α-gallium nitride, at a pressure of 10 GPa / LDA / ΔH relative to P63/mmc -228.1 meV atom⁻¹